DFT results

We ran PBEsol on rescaled r2SCAN geometries on an extra N atom in amorphous Ti35Si22N43 (mean over cells, without zero-point energy) (remark: not checked against measurements; a most stable site has a host atom moved to another place, and a lower one may have been missed; exchange with the host's own atoms wasn't searched, and may be easier; for H in metallic glasses such barriers are mostly above the measured ones; a learned potential made the glass) and found that its E<sub>a</sub>,diff is 2.26 eV.

When an additional S atom in a-Ta<sub>36</sub>Si<sub>14</sub>N<sub>50</sub> (averaged over supercells, no ZPE correction) is calculated with PBEsol on rescaled r2SCAN geometries (remark: not checked against measurements; a cell of the glass isn't fully settled; the settled glass's own saddles weren't calculated, which makes the barrier unsure; a most stable site has a host atom moved to another place, and a lower one may have been missed; leaves out a cell with no converged saddle; for H in metallic glasses such barriers are mostly above the measured ones; a learned potential made the glass), the E<sub>a</sub>,diff is 3.36 eV.